DFT results

## In2Ni3Cu3Sb2 [Pmm2], -3.6% biaxial strain in the (001) plane, other dimensions held
GGA-PBEsol results
theoretical band gap: 0.0 eV